Simulation summary

According to PBEsol ΔSCF on r²SCAN geometries, the complex formed by the Ga vacancy and Sn replacing Ga in monoclinic InGaZnO$_4$ (IGZO) (space group P2/m, monoclinic) (Ga and Zn ordered in rows, charge -2, atom: Sn with 5 O at 1.95 to 2.07 Å, part of the defect) (remark: such values missed their lab check, which had only other elements) has a Sn 3d core-level shift with respect to Sn_Ga in the +1 charge state of -1.35 eV.
According to RPBE on r²SCAN geometries, Pt diffusing by the vacancy mechanism in tetragonal MoSi$_2$ (molybdenum disilicide) (space group I4/mmm, tetragonal) (replacing silicon, with a silicon-site vacancy as its partner) (remark: not checked against measurements; an upper bound; activation energies built on it missed their lab check) has a migration energy in the (001) plane of 0.86 eV, an upper bound on the 3D migration barrier of 2.67 eV and a highest transition-state energy among the impurity hops, referenced to the ground-state impurity–vacancy complex of 0.30 eV.